First-principles data

Task: estimate the the study of doping limits (r²SCAN, against HSE06's band edges) result for Ba3Ge4Se (space group #62).
Answer: p-type Fermi-level pinning energy above the valence-band maximum -0.16 eV and EC − EF at the n-type doping limit -0.28 eV

Task: estimate the the study of doping limits (r²SCAN, against HSE06's band edges) result for CsPrO2 (space group #194).
Answer: p-type Fermi-level pinning energy above the valence-band maximum 0.74 eV and EC − EF at the n-type doping limit 0.45 eV

Q: What does the study of doping limits (r²SCAN+rVV10, against HSE06's band edges) give for Cs2CdSe2 (space group #72)?
A: The p-type Fermi-level pinning energy above the valence-band maximum is 0.17 eV and the EC − EF at the n-type doping limit is 0.32 eV.

Q: What does the study of doping limits (r²SCAN, against HSE06's band edges) give for ZnCN2 (space group I-4m2)?
A: The p-type Fermi-level pinning energy above the valence-band maximum is 0.42 eV and the EC − EF at the n-type doping limit is 0.58 eV.

Task: estimate the the study of doping limits (r²SCAN, against HSE06's band edges) result for LiP3H2 (space group #9).
Answer: p-type Fermi-level pinning energy above the valence-band maximum 0.79 eV, EC − EF at the n-type doping limit 0.56 eV and lower of the two doping limits, each measured into the gap from its band edge 0.56 eV

Q: What does the study of doping limits (r²SCAN, against HSE06's band edges) give for ZrSi2O6 (space group #162)?
A: The p-type Fermi-level pinning energy above the valence-band maximum is 1.19 eV and the EC − EF at the n-type doping limit is 0.22 eV.

Task: estimate the the study of doping limits (r²SCAN, against HSE06's band edges) result for monoclinic bismuth oxide.
Answer: p-type Fermi-level pinning energy above the valence-band maximum 0.89 eV and EC − EF at the n-type doping limit 0.76 eV

Q: What does the study of doping limits (r²SCAN, against HSE06's band edges) give for LiCuZn4Al2O8 (space group #6)?
A: The p-type Fermi-level pinning energy above the valence-band maximum is 0.86 eV, the EC − EF at the n-type doping limit is 0.95 eV and the lower of the two doping limits, each measured into the gap from its band edge is 0.86 eV.